DFT results

The γ-line for a rigid shift of 1/3[2-1-10] on the (01-10) plane of V2AlC (P63/mmc) (interplanar spacing 0.83 Å at the slip plane) was studied in RPBE on r²SCAN geometries (remark: not checked against measurements), where its unstable stacking fault energy (relaxed only along the normal) equals 2834 mJ/m².
Within PBEsol on r²SCAN geometries, the γ-line for a rigid shift of 1/2[1-10] on the (111) plane of ZnTe (F-43m) (shuffle-set slip, in-plane biaxial strain of −2% (negative = compressive)) (remark: not checked against measurements) is found to have a unstable stacking fault energy (relaxed only along the normal) of 687 mJ/m².
Within DFT (r2SCAN), slip by 1/3[2-1-10] on (01-12) in Al2O3 (R-3c) (between atomic planes 1.35 Å apart) (remark: not checked against measurements; a relaxation didn't converge; the crystal came apart on this path, so it's no barrier to slip) is found to have a unstable stacking fault energy (relaxed only along the normal) of 4649 mJ/m², a fraction of the slip at the energy's maximum (relaxed only along the normal) of 0.44 and a greatest restoring stress (relaxed only along the normal) of 43.59 GPa.
Within DFT (r2SCAN), slip by 1/3[-1100] on (0001) in SiC (P63mc) (4H polytype, in the glide set, under 3% compressive strain along the plane's normal, counting the work against that constant stress) (remark: not checked against measurements) is found to have a unstable stacking fault energy (relaxed only along the normal) of 3340 mJ/m², a fraction of the slip at the energy's maximum (relaxed only along the normal) of 0.5, a greatest restoring stress (relaxed only along the normal) of 59.75 GPa and a fault energy after the whole slip (relaxed only along the normal) of 21.1 mJ/m².
The γ-line for a rigid shift of 1/2[1-10] on the (111) plane of Al3Sc (Pm-3m) (2.43 Å between the planes across the cut, 3% out-of-plane tensile strain, constant-stress enthalpy including the work term of the normal load) was studied in DFT (r2SCAN) (remark: not checked against measurements), where its unstable stacking fault energy (relaxed only along the normal) equals 840 mJ/m², its fraction of the slip at the energy's maximum (relaxed only along the normal) equals 0.6, its greatest restoring stress (relaxed only along the normal) equals 8.24 GPa and its fault energy after the whole slip (relaxed only along the normal) equals 480 mJ/m².
Slip by 1/6[11-2] on (111) in ZnSe (F-43m) (in the glide set, under 3% tensile strain along the plane's normal, counting the work against that constant stress) was studied in HSE06 on r²SCAN geometries (remark: not checked against measurements), where its unstable stacking fault energy (relaxed only along the normal) equals 621 mJ/m² and its fault energy after the whole slip (relaxed only along the normal) equals 7.3 mJ/m².
Within PBEsol on r²SCAN geometries, slip by 1/2[110] on (001) in BeSe (F-43m) (between atomic planes 1.29 Å apart) (remark: not checked against measurements) is found to have a unstable stacking fault energy (also relaxed sideways) of 2543 mJ/m².
Within HSE06 on r²SCAN geometries, slip by 1/2[1-10] on (111) in InAs (F-43m) (in the shuffle set, with 2×10²⁰ free electrons per cm³) (remark: not checked against measurements; the cell has little or no gap) is found to have a unstable stacking fault energy (also relaxed sideways) of 792 mJ/m².
Slip by 1/2[1-11] on (110) in W (Im-3m) (under 3% compressive strain along the plane's normal, counting the work against that constant stress) was studied in DFT (r2SCAN) (remark: not checked against measurements), where its unstable stacking fault energy (relaxed only along the normal) equals 2246 mJ/m², its fraction of the slip at the energy's maximum (relaxed only along the normal) equals 0.5 and its greatest restoring stress (relaxed only along the normal) equals 27.29 GPa.
Slip by 1/6[11-2] on (111) in GaAs (F-43m) (in the glide set, under 3% compressive strain along the plane's normal, counting the work against that constant stress) was studied in LDA on r²SCAN geometries (remark: not checked against measurements), where its unstable stacking fault energy (relaxed only along the normal) equals 1495 mJ/m² and its fault energy after the whole slip (relaxed only along the normal) equals 69.2 mJ/m².
Within RPBE on r²SCAN geometries, the γ-line for a rigid shift of 1/6[11-2] on the (111) plane of Pt (Fm-3m) (3% compressive strain normal to the plane, including the work done against the constant normal stress) (remark: not checked against measurements) is found to have a unstable stacking fault energy (relaxed only along the normal) of 404 mJ/m² and a fault energy after the whole slip (relaxed only along the normal) of 370 mJ/m².
Within PBEsol on r²SCAN geometries, slip by [100] on (001) in NiSi2 (Fm-3m) (between atomic planes 1.39 Å apart, under 2% compressive biaxial strain in the plane) (remark: not checked against measurements) is found to have a unstable stacking fault energy (relaxed only along the normal) of 1632 mJ/m².